With TASK, we obtain for the (001) surface of tetragonal titanium orthosilicate (TiSiO4) (P-421m) (5.7 Å film) an EA of 4.36 eV.
With optB88-vdW, we obtain for cubic ZnCoY2 (Fm-3m) an electronic density of states near the Fermi level (within about 0.4 eV) of 0.752 states/eV per atom.
Calculations on a neutral missing phosphorus atom in rhombohedral HfBaP2 (R-3m) (28-atom cell) with HSE06 yield an electronic density of states near the Fermi level (within about 0.4 eV) of 0.277 states/eV per atom.
With LDA, we obtain for a neutral Lu vacancy in KLuO2 (P63/mmc) (32-atom cell) (remark: doubtful: the moment doesn't fit the electron count, so bands are partly filled on this k-mesh) a total magnetic moment per cell of 2.881 Bohr magnetons and a largest local spin magnetic moment μ_spin of 0.337 Bohr magnetons.
Calculations on a neutral Sn vacancy (site 2 of 3) in Sn3Ge7Si2 (Cm) (36-atom cell, from the pure elements) with MS0 (remark: doubtful: it includes the strain energy of another functional's geometry) yield an E_form of 2.71 eV.
Calculations on monoclinic HgAu4Hf (C2/m) with BEEF-vdW (remark: doubtful: it relaxed to a cell whose proportions differ from the given one's by over 8%) yield a V/N of 20.0 A^3/atom.
With EAM (force field), we obtain for orthorhombic Al2CoPt6 (Fmmm) a V/N of 14.6 A^3/atom.
With HSE06, we obtain for the (010) surface of In3GaN2As2 (Cm) (3.8 Å film) a calculated lowest direct band-gap energy E_dir of 2.615 eV.
Calculations on the (110) surface of ZnInSn (F-43m) (9.3 Å film) with HISS (remark: doubtful: it includes the strain energy of another functional's geometry) yield an E_surf of 0.50 J/m².
Calculations on CoSb2F12 (P-1) with HSE06 yield a largest local spin magnetic moment μ_spin of 2.747 Bohr magnetons.
With PET-OMat-S (machine-learned potential), we obtain for Mn substituting for Mo (15-fold site) in Mo4Ni3 (Cmmm) (1 in 16) a substitution energy E_sub of 0.20 eV.
Calculations on ZrIr2Cu (P4/mmm) with r²SCAN yield an electronic density of states near the Fermi level (within about 0.4 eV) of 0.689 states/eV per atom.
Calculations on the (11-20) rhombohedral SnInAg surface (R3m) (8.4 Å film) with r²SCAN yield a mean distance to the closest neighbouring atom of 2.828 Å, a slab thickness d between the centres of the outermost atoms of 7.316 Å and a separation of the closest pair of atoms of 2.770 Å.
With PBEsol, we obtain for a neutral missing magnesium atom (next to 10 Mg and 2 Y) in hexagonal MnYMg14 (P-6m2) (32-atom cell) an average nearest-neighbor outward relaxation at the defect site of 0.028 Å and a maximum change in position of a host atom of 1.742 Å.
With MS1, we obtain for the (110) cubic SnFeMnTa surface (F-43m) (12.9 Å film) a largest local spin magnetic moment μ_spin of 3.631 Bohr magnetons.
Calculations on indium replacing tin in monoclinic SnHgCu2Se2Te2 (C2) (25% In) with r²SCAN yield a cell length a of 13.38 Å, a cell length b of 6.040 Å, a lattice parameter c of 6.034 Å, a mean dopant–neighbour distance over the 4 closest atoms of 2.703 Å and a ΔV_atom/V_atom of -0.268 %.